Simulation summary

Q: What does rVV10 give for C6H9N3Se2 [P21]?
A: The formation energy is -0.03 eV atom⁻¹.

Q: What does DFT (r2SCAN) give for Ga3AlPt4Mg2 [C2]?
A: The theoretical density is 10.61 g/cm³, the mean distance to the closest neighbouring atom is 2.581 Å, the a is 8.104 Å, the lattice parameter b is 19.18 Å, the c-axis lattice parameter is 5.899 Å and the β angle of the conventional unit cell is 133.4 °.

Q: What does DFT (PBEsol) give for Ti2MnFe [Pm-3m]?
A: The volume is 12.5 Å³ per atom.

Q: What does hybrid DFT (HSE06) give for CoBaNaH6 [F-43m]?
A: The volume is 12.0 Å³ per atom.